At the hybrid DFT (HSE06) level, B at an interstitial site in α-NbO2 (#88) (remark: this charge state isn't settled) shows a nearest-neighbor B-O distance (charge state +7) of 1.50 Å, a nearest-neighbor B-O distance (charge state +5) of 1.47 Å, a nearest-neighbor B-O distance (charge state +3) of 1.47 Å and a nearest-neighbor B-O distance (charge state +2) of 1.47 Å. At the ωB97M-V/SMD//B3LYP-D4 with no outer waters level, the water-solvated [Hf(C4H6NO4)(OH)3(H2O)2] complex (distorted octahedral, singlet, ligand bound by 1 carboxyl O, protonated at amine N; ligand, in any protonation state: L-aspartate) shows a ligand carboxyl O–Hf Wiberg bond order of 0.45, a smallest Wiberg bond order among the Hf–OH bonds of 0.84, a highest WBI among the Hf–OH bonds of 0.85, a smallest Hf–O(water) Wiberg bond index (WBI) of 0.30 and a WBI_max(Hf–OH₂) of 0.33. According to ωB97M-V/C-PCM//B3LYP-D4, the reaction NH2OH + GeH4 → GeH3(ONH2) + H2 in aqueous solution (undissociated solutes at 1 mol L⁻¹ in pure water, no explicit solvent molecules) (remark: checked against only a few measurements) has a Gibbs free energy of reaction at 25 °C of 8.1 kJ/mol. According to ωB97X-D3(BJ), the transition state of the gas-phase protolysis WO2Cl2 + HN(CH3)2 → WO2(N(CH3)2)Cl + HCl (on the S = 0 spin surface) has a breaking tungsten–chlorine bond distance of 3.07 Å, a Mayer bond order (MBO) of the W–Cl bond being broken of 0.24, a breaking hydrogen–nitrogen bond distance of 1.49 Å, a Mayer bond order (MBO) of the H–N bond being broken of 0.20, an incipient W–N bond distance of 2.01 Å and a BO_Mayer(W–N) of the forming bond of 0.87. According to r2SCAN+rVV10, the band of the O-H stretch of weakly hydrogen-bonded OH bonded to Si (the 3rd highest in wavenumber of 3 such; one mode per cell) at the reacting site after the step Hf-O-H* + ZrCl4 → Hf-O-ZrCl3* + HCl (earlier: HfCl4 binds at O-H and loses Cl as HCl, then H2O replaces the grafted group's Cl with OH, releasing HCl (three times)) on α-cristobalite SiO2(101) with 4.9 single silanols per nm² (1.6 nm² cell) (remark: such values missed their lab check in r2SCAN+rVV10; the product may have lower forms; rough for a hydrogen-bonded group) has an anharmonic frequency (Morse estimate) of 3424 cm-1. According to DFT (r2SCAN), Pb-substituted ZnO (P63mc, Zn-site dopant fraction 2.78%, dopant concentration 1.2×10²¹ cm⁻³) (neutral dopants in a periodic supercell, undoped r2SCAN lattice parameters, without SOC) (remark: not checked against measurements; the conduction band edge is ill-defined) has a change in energy on doping of the lowest level arising from the conduction band edge splitting of -0.989 eV, a fraction of conduction-band-edge spectral weight in the lowest of the split levels of 40 %, a ΔE of the second-lowest split CBM level (doped minus undoped) of 0.560 eV and an unfolded spectral weight of the second-lowest component of the split conduction band minimum of 56 %. At the DD-PBE0 + transition-state theory with r2SCAN prefactors level, a-In-Ge-O (In:Ge = 5:1) containing an H_i defect (155-atom model no. 6) (remark: a learned potential made the glass; the activation energy is too high, to judge by measurements on In-Ga-Zn oxides) shows a common logarithm of the defect's diffusion coefficient in cm² s⁻¹, charge state +1, 100 °C of -15.9, a common logarithm of the defect's diffusion coefficient in cm² s⁻¹, charge state +1, 200 °C of -12.8, a common logarithm of the defect's diffusion coefficient in cm² s⁻¹, charge state +1, 300 °C of -10.9 and a common logarithm of the defect's diffusion coefficient in cm² s⁻¹, charge state +1, 400 °C of -9.7. At the PBEsol ΔSCF on r2SCAN+rVV10 geometries level, a C atom (in CO; bonded to O, and to Pt of the surface) of the adsorbed product of the step Ru(dmbd)(CO)3 → Ru(dmbd)(CO)2* + CO* (dmbd = 2,3-dimethylbutadiene) on Pt(111) surface with a 1/4 ML (2×2) oxygen overlayer in fcc hollow sites (coverage = 0.94/nm2) (remark: not checked against measurements; the program warned about the relaxation's electronic state; the product may have lower forms) shows a C 1s core-level shift (CLS), vacuum-referenced by adding the adsorbate-free surface's work function, from the C with bonded neighbors O and Ru in gaseous Ru(dmbd)(CO)3 of -0.49 eV. According to PBEsol ΔSCF on r2SCAN+rVV10 geometries, an O atom (in HI2OTi; bonded to H and Ti, and to Ti of the surface; donating an H bond to O) of the adsorbed product of the step O-TiI3* + H2O → O-TiI2(OH)* + HI (earlier: TiI4 binds at O-H and loses I as HI) on hydroxylated anatase TiO2(001) surface (4.7 terminal OH/nm²) (coverage = 0.78/nm2) (remark: not checked against measurements; the real surface's full reconstruction is left out; the product may have lower forms) has an O 1s binding energy shift relative to O bonded to 2 H in gas-phase H2O of -3.44 eV. According to DD-RSH-CAM, a Sn-on-Zn substitution in ordered Mg0.5Zn0.5O (#26) (chemically ordered alloy) (remark: a charge may not be stable) has a free-to-bound emission linewidth at 300 K (hole capture in charge state +1) of 0.67 eV. At the PBE0-D3(BJ)//ωB97X-D3(BJ) level, the gas-phase dissociative electron attachment e⁻ + Mg(SiMe3)2 → Mg(SiMe3)⁻ + SiMe3 (remark: not checked against measurements) shows a thermochemical threshold E_th(0 K) of 1.30 eV. At the hybrid DFT (HSE06) level, a Pt-on-B substitution in zinc-blende BN shows a nearest-neighbor Pt-N distance (charge state -1) of 1.91 Å, a Pt off-site displacement, q = -1 of 0.11 Å, a nearest-neighbor Pt-N distance (charge state -2) of 1.93 Å, a Pt off-site displacement, q = -2 of 0.03 Å, a nearest-neighbor Pt-N distance (charge state -3) of 1.95 Å and a Pt off-site displacement, q = -3 of 0.02 Å. According to optB86b-vdW on r2SCAN geometries, Mn diffusing interstitially in Ta4N5 (#87) (remark: not checked against measurements) has an activation energy for migration in three dimensions of 4.57 eV and a solution energy at the highest saddle point, relative to bulk Mn of 6.19 eV. At the HSE06 on r2SCAN geometries level, interstitially incorporated Zn in amorphous Zn2SiO4 (lowest-energy site per supercell, averaged over supercells) (remark: not checked against measurements; a learned potential made the glass; charge or spin leaves the guest in some cells; a charge between them is left out, as it didn't stay on the guest) shows a (2+/0) level relative to the valence band maximum of 3.22 eV. At the DFT (r2SCAN) level, an In atom (bonded to 6 O at 2.09 to 2.53 Å) in amorphous In-Zn oxide (In:Zn = 1:2) (defect-free, quenched sample 7) (remark: such values missed their lab check, which had only other elements; a learned potential made the glass) shows a ¹¹⁵In NMR quadrupolar coupling parameter C_Q of 362 MHz and a quadrupolar asymmetry of 0.67. At the LAK on r2SCAN geometries level, a Ga atom (bonded to 3 O; to 4 O without the defect; 2.86 Å from the defect) at interstitial H (charge -1; as a hydroxyl; nearest metals Zn at 2.5 Å, Zn at 2.5 Å, Ga at 2.6 Å, Ga at 2.6 Å and Ga at 2.9 Å) in amorphous 1:2:1 indium-gallium-zinc oxide (remark: such values missed their lab check; a learned potential made the glass; metals trap two of the electrons, and in HSE06 such forms are almost never as stable as charge +1; includes a lasting rearrangement of the glass; the sign means little, as η is near 1) shows a C_Q(⁷¹Ga) of -17.1 MHz.